{"compound": "Cl6RaSn2", "space_group": "C2/m, #12", "method": "r²SCAN+rVV10", "hull distance [meV atom⁻¹]": 40, "atomisation energy per atom [eV/atom]": 3.59, "density [g/cm3]": 4.13, "energy of formation including the spin-orbit interaction [eV/atom]": -1.755}